Pd at the Σ9 (221)[1-10] symmetric tilt grain boundary in fcc Cu, substituting for Cu 1.6 Å from the boundary plane, one solute atom per 0.77 nm²; r2SCAN (remark: this method missed its lab check); segregation energy from a substitutional site in bulk Cu (negative if bound): -0.11 eV